When the SnCl$_{2}$ + SiH$_{2}$I$_{2}$ → SnClI + SiH$_{2}$ClI TS (ligand exchange, gas phase) (singlet path) is calculated with ωB97X-D3(BJ), the Sn-Cl distance (breaking bond) is 2.60 Å, the Mayer bond order (MBO) of the Sn–Cl bond being broken is 0.51, the Si-I distance (breaking bond) is 2.73 Å, the Mayer bond order (MBO) of the Si–I bond being broken is 0.64, the forming Sn–I bond length is 2.82 Å and the MBO(Sn···I) for the bond being formed is 0.70.